First-principles data

## AlCuIr2 [P4/mmm]
LAK results
formation energy: -0.45 eV per atom

## diphosphorus triselenide [P2_1/m]
DFT-LDA results
remark: doubtful: the gap is so narrow that the bands may be crossed or inverted
calculated smallest direct gap: 0.198 eV

## Cu2ScLuO4 [P-3m1]
HISS+SOC results
calculated VBM–CBM gap: 4.40 eV

## VCa3O4 [P2/c]
DFT (r2SCAN) results
unit-cell parameter a: 5.685 Å
b: 6.594 Å
c-axis lattice parameter: 5.707 Å
ρ: 3.873 g/cm³
average nearest-neighbor distance: 2.272 Å
conventional unit-cell parameter β: 109.5 °

## NaCsTe [P-6m2]
DFT (PBEsol) results
Debye temperature from elastic constants: 137.0 K

## SnAlZr6 [P4/mmm]
PET-OMAD-S (machine-learned potential) results
formation energy: -0.39 eV per atom

## Cs2BiOF5 [I4mm]
hybrid DFT (HSE06) results
remark: without LO-TO splitting
highest phonon wavenumber at q = 0 (without LO–TO splitting): 700 cm⁻¹

## PbCs2F6 [P-3m1], pressure: 4.5 GPa
DFT-LDA results
volume: 16.2 Å³ per atom